{"formula": "Mo(acac)3/O2 thermal ALD of Mo on the Mo(110) substrate with an extra CH3OH step ending each cycle", "case": "doses: 10 Pa for 2 s then 100 Pa for 10 s then 100 Pa for 10 s, with 5 s purges, acac: acetylacetonate", "xc": "a mean-field microkinetic model on optB88-vdW//rev-vdW-DF2 (worse than guessing on published processes)", "remark": "this model missed its lab check; the precursor already loosens a ligand as it lands; the model has no sink for the precursor's carbon, so any that stays limits growth; saturation is unsure, as dense layers rebuild the surface; no growth of Mo, with solid MoO2 favoured; that may be false, as this functional puts deposition too far uphill", "net growth per cycle of molybdenum at a deposition temperature of 100 °C [atoms/nm²]": 0.00, "net growth per cycle of molybdenum at a deposition temperature of 200 °C [atoms/nm²]": 0.00, "net growth per cycle of molybdenum at a deposition temperature of 300 °C [atoms/nm²]": 0.083}